Computed values

PET-OMat-S (machine-learned potential) predicts that monoclinic FePt5 (C2/m, no. 12) (under biaxial strain of +2% in the (100) plane) has an E(ε) − E(0) of 7.921 meV/atom and a mean in-plane stress σ_∥ (positive = tensile) of 3.994 GPa.

MACE-MPA-0 (machine-learned potential) gives hexagonal TiZnAl (P6_3/mmc, no. 194) (uniaxial strain ε = +2% along [1-100]) an E(ε) − E(0) of 3.900 meV/atom and a σ_uniaxial (tensile > 0) of 3.920 GPa.

SevenNet-l3i5 (machine-learned potential) gives tetragonal Ce2CuRuSi2 (P-4m2, no. 115) (under biaxial strain of -1.5% in the (001) plane) an E(ε) − E(0) of 3.866 meV/atom and a mean in-plane stress σ_∥ (positive = tensile) of -2.151 GPa.

MACE-MPA-0 (machine-learned potential) gives B19 VPt (Pmma) (+3.6% uniaxial strain along [100], other dimensions held) an E(ε) − E(0) of 20.12 meV/atom and a σ_uniaxial (tensile > 0) of 11.84 GPa.

MACE-MPA-0 (machine-learned potential) predicts that monoclinic HfZr2NiSi4 (Pm, no. 6) (under biaxial strain of -0.75% in the (010) plane) has an E(ε) − E(0) of 1.255 meV/atom and a mean in-plane stress σ_∥ (positive = tensile) of -1.653 GPa.

DFT (r2SCAN) gives beta-BaCu2S2 (uniaxial strain ε = -0.75% along [110]) an E(ε) − E(0) of 0.239 meV/atom and a σ_uniaxial (tensile > 0) of -0.497 GPa.

MACE-MPA-0 (machine-learned potential) gives NiAgCu6 (Pmm2) (+1% biaxial strain in the (010) plane) an E(ε) − E(0) of 1.941 meV/atom and a mean in-plane stress σ_∥ (positive = tensile) of 2.373 GPa.

SevenNet-0 (machine-learned potential) predicts that tetragonal Hf4MoSi3 (I4/mcm, no. 140) (under biaxial strain of +0.8% in the (110) plane) has an E(ε) − E(0) of 1.481 meV/atom and a mean in-plane stress σ_∥ (positive = tensile) of 1.720 GPa.

PET-OMat-S (machine-learned potential) predicts that trigonal ScGaAl2O6 (P-3m1, no. 164) (uniaxial strain ε = -3% along [0001]) has an E(ε) − E(0) of 7.487 meV/atom and a σ_uniaxial (tensile > 0) of -7.743 GPa.

SevenNet-l3i5 (machine-learned potential) gives tetragonal Ir8Ni (I4/mmm, no. 139) (+2% biaxial strain in (110), no Poisson relaxation) an E(ε) − E(0) of 23.67 meV/atom and a mean in-plane stress σ_∥ (positive = tensile) of 12.65 GPa.

DFT (r2SCAN) predicts that β-molybdenum disilicide (under biaxial strain of +0.8% in the (10-10) plane) has an E(ε) − E(0) of 2.645 meV/atom and a mean in-plane stress σ_∥ (positive = tensile) of 4.070 GPa.

SevenNet-l3i5 (machine-learned potential) predicts that orthorhombic Ti3Nb3Ge4 (Amm2, no. 38) (+2% biaxial strain in (001), no Poisson relaxation) has an E(ε) − E(0) of 12.59 meV/atom and a mean in-plane stress σ_∥ (positive = tensile) of 5.821 GPa.

PET-MAD-S 1.6+D3(BJ) (machine-learned potential) gives monoclinic NaGaCr2O8 (C2/m, no. 12) (under biaxial strain of +2.4% in the (100) plane) an E(ε) − E(0) of 5.557 meV/atom and a mean in-plane stress σ_∥ (positive = tensile) of 2.786 GPa.

DFT (r2SCAN) gives cubic K3NaNb4O12 (Im-3m, no. 229) (under biaxial strain of -1.2% in the (111) plane) an E(ε) − E(0) of 4.277 meV/atom and a mean in-plane stress σ_∥ (positive = tensile) of -4.281 GPa.

DFT (r2SCAN) predicts that trigonal Sc6AsN5 (P31m, no. 157) (under biaxial strain of +0.5% in the (0001) plane) has an E(ε) − E(0) of 0.302 meV/atom and a mean in-plane stress σ_∥ (positive = tensile) of 0.596 GPa.

DFT (PBEsol) predicts that Na2SeS (P63mc) (-1.6% biaxial strain in the (10-10) plane) has an E(ε) − E(0) of 2.064 meV/atom and a mean in-plane stress σ_∥ (positive = tensile) of -0.769 GPa.

DFT (r2SCAN) predicts that monoclinic ZrSnS2Se2 (Cm, no. 8) (+3% biaxial strain in (010), no Poisson relaxation) has an E(ε) − E(0) of 12.19 meV/atom and a mean in-plane stress σ_∥ (positive = tensile) of 2.418 GPa.

r2SCAN+D3(BJ) predicts that monoclinic Ga2IBr (C2/m, no. 12) (under biaxial strain of -1.6% in the (001) plane) has an E(ε) − E(0) of 2.968 meV/atom and a mean in-plane stress σ_∥ (positive = tensile) of -0.857 GPa.

PET-MAD-S 1.6 (machine-learned potential) gives Sc3Ga2Al3P8 (Cmm2) (+0.8% biaxial strain in the (001) plane) an E(ε) − E(0) of 0.789 meV/atom and a mean in-plane stress σ_∥ (positive = tensile) of 0.709 GPa.

PET-OMat-S (machine-learned potential) gives monoclinic FeNi2Te4 (C2/m, no. 12) (under biaxial strain of -1% in the (100) plane) an E(ε) − E(0) of 1.622 meV/atom and a mean in-plane stress σ_∥ (positive = tensile) of -1.309 GPa.

r2SCAN+D3(BJ) gives monoclinic In4PbGe3Te4 (Pm, no. 6) (under biaxial strain of +0.75% in the (001) plane) an E(ε) − E(0) of 0.913 meV/atom and a mean in-plane stress σ_∥ (positive = tensile) of 0.481 GPa.

DFT (r2SCAN) gives tetragonal Cu2ZnGeTe4 (I-4, no. 82) (uniaxial strain ε = +1.5% along [001]) an E(ε) − E(0) of 0.898 meV/atom and a σ_uniaxial (tensile > 0) of 0.710 GPa.

PET-OMat-S (machine-learned potential) gives orthorhombic Ti3VO8 (C222, no. 21) (under biaxial strain of -1.5% in the (100) plane) an E(ε) − E(0) of 3.349 meV/atom and a mean in-plane stress σ_∥ (positive = tensile) of -3.062 GPa.

DFT (PBEsol) gives hexagonal NaLiB2C2 (P-6m2, no. 187) (uniaxial strain ε = +2% along [0001]) an E(ε) − E(0) of 1.980 meV/atom and a σ_uniaxial (tensile > 0) of 3.924 GPa.